{"compound": "Mo(N(CH3)2)4 adsorbed on Mo(321) precovered with 3.0 N(CH3)2 per nm²", "system": "1.67 nm² surface supercell", "method": "RPBE//rev-vdW-DF2", "remark": "the same calculation in rev-vdW-DF2 missed its lab check on clean surfaces; an adsorbed state may be short-lived", "change in adsorption energy relative to the clean surface (positive = weaker binding) [eV]": 3.88}
{"compound": "OH* on Rh(111) at an EtCp precoverage of 1.9 nm⁻²", "system": "1.57 nm² surface supercell", "method": "rev-vdW-DF2", "remark": "this method missed its lab check on clean surfaces; the clean surface's cell may differ in width", "change in adsorption energy relative to the clean surface (positive = weaker binding) [eV]": -0.01}